Simulation summary

a coherent, periodic (111) multilayer of perovskite-phase CaTiO$_3$ and CaZrO$_3$ (layers alternately 1 and 1 cation planes thick, unstressed cell, SG P21/c) was studied in r2SCAN+rVV10 (remark: not checked against measurements), where its maximum O displacement from the ideal position equals 0.55 Å.